Simulation summary

* OH-terminated amorphous Al2O3 (7.2 OH nm⁻²), reaction [C4H10Si]H* + MoCl5 → [C4H10Si]MoCl4* + HCl at a full inhibitor layer of butylsilane (bound by SiH3(nBu) + H* → SiC4H11* + H2; 2.7 per nm²), less one molecule per cell,, supercell area of 1.11 nm²: r²SCAN+rVV10 (remark: one patch of a glass that a learned potential made; the slab has a lower form) q_Bader of the reacting Si atom at the transition state 2.47 e, q_Bader of the reacting H atom at the transition state 0.18 e, q_Bader of the reacting Mo atom at the transition state 1.71 e, q_Bader of the reacting Cl atom at the transition state -0.33 e
* Ti(HCl)(NH)Cl3(a) → Ti(NH)Cl3(a) + HCl(a), TiN(100), N/Ti termination: r²SCAN+rVV10//rev-vdW-DF2 (remark: the same calculation in rev-vdW-DF2 missed its lab check; freeing the products takes more than this barrier; only an estimate, as no saddle converged; a reactant or product has no intact minimum) intrinsic activation energy of the surface step, from the adsorbed reactant 0.20 eV
* GeH4 adsorbed on Si(110), with one H on each top Si atom, coverage 0.80 per nm², intact: HSE06-D3//r²SCAN+rVV10 (remark: not checked against measurements) adsorption energy, defined as E(adsorbate/surface) − E(surface) − E(free adsorbate) -0.22 eV
* rock salt AlN with Ca on 16.7% of the cation sites and Ti on 16.7% of the cation sites, stress-free, one quasi-random Al32Ca8Ti8N48 cell: DFT (LDA) (remark: not checked against measurements) lattice constant a 4.194 Å
* amorphous InGaZnO4 (a-InGaZnO4), 12 O atoms (those within 4 Å of the defect) at an O vacancy (charge +2; the missing O was bonded to 2 In and 2 Zn; nearest metals Zn at 2.1 Å, In at 2.3 Å, In at 2.4 Å, Zn at 2.6 Å and Ga at 3.2 Å): DFT-r2SCAN (remark: not checked against measurements; a learned potential made the glass; without the cell's charged background, about 0.2 eV higher per unit of positive charge) average initial-state O 1s core-level binding energy shift relative to the same atoms in the defect-free structure 0.42 eV
* 8-formula-unit cell of α-PbO2-phase TiO2 containing 1 Ga and 1 P in place of Ti atoms, most stable configuration found, fully relaxed cell: HSE06 on r²SCAN+rVV10 geometries (remark: the same calculation in r2SCAN+rVV10 missed its lab check; the α-PbO2-type cell is partly reconstructed; these methods wrongly put other TiO2 phases below rutile; the α-PbO2-type cell's phonons weren't tested) total-energy difference (this phase minus rutile) -25.0 meV per formula unit
* polar o-HfO2 with 6.25% of the cations replaced by Si, (111) layer under equibiaxial strain of 0%, one Hf30Si2O64 special quasi-random cell, domain-wall-free switching with interchange of spacer and polar sublayers: r²SCAN+rVV10 mean anion travel with respect to the cation sublattice 0.442 Å, effective anion charge averaged over the switching path -1.90 e
* aluminum nitride (P6_3mc, #186), periodically ordered alloy containing 1 Sc_Al per 4 Al lattice sites, hexagonal wurtzite, P3m1-symmetric Al3ScN4 cell with no net charge, containing pure Sc (0001) atomic layers, stretched along [0001], free of lateral and shear stress: DFT-r2SCAN volume strain ε_V in tension at ε = 1% 0.5 %, volume strain ε_V in tension at ε = 2.5% 1.3 %, volume strain ε_V in tension at ε = 5% 2.8 %, volume strain ε_V in tension at ε = 7.5% 4.5 %, volume strain ε_V in tension at ε = 10% 6.3 %, volume strain ε_V in tension at ε = 12.5% 8.3 %
* β-Ga2O3 (C2/m), Mn on Ga's site, on the Ga site with 6 O neighbours at a mean 2.00 Å, net spin 4 μB at charge 0 and 5 μB at charge -1: DFT-r2SCAN (remark: the host also self-traps holes; such values missed their lab check) FWHM at 0 K of the luminescence from hole capture by a centre of charge -1 0.56 eV
* H atom elimination from IrHF3 upon gas-phase electron capture to leave the IrF3⁻ anion: r²SCAN-D4//ωB97X-D3(BJ) (remark: not checked against measurements; a ground state's spin is unsure) thermochemical threshold E_th(0 K) -0.23 eV
* bare C54-TiSi2(001) versus amorphous SiO2 with 4.1 OH per nm², initial uptake of HfCl4 after the inhibitor 3-hexyne (100 Pa; a full layer wherever it stays), precursor at 10 Pa: transition-state theory on r²SCAN+rVV10 (no better than guessing on published processes) (remark: this method missed its lab check on sticking probabilities; first steps on ideal surfaces, not a film's selectivity; one patch of a glass that a learned potential made; the limits are for a further step that takes 1 s or no time; the slab has a lower form; this approach missed its lab check on selectivity; uptake on TiSi2(001) is rough) lower bound on log10 of the TiSi2(001):SiO2 uptake-rate ratio at 150 °C -26.2, lower bound on log10 of the TiSi2(001):SiO2 uptake-rate ratio at 250 °C -24.6, lower bound on log10 of the TiSi2(001):SiO2 uptake-rate ratio at 350 °C -23.4, upper bound on log10(r_TiSi2(001)/r_SiO2) at 150 °C -15.4, upper bound on log10(r_TiSi2(001)/r_SiO2) at 250 °C -13.3, upper bound on log10(r_TiSi2(001)/r_SiO2) at 350 °C -11.9
* gas-phase reaction YCp2(OH) → YCp2 + OH: r²SCAN-D4//PBE0-D3(BJ) (remark: not checked against measurements) enthalpy of bond dissociation at 298 K 517.2 kJ/mol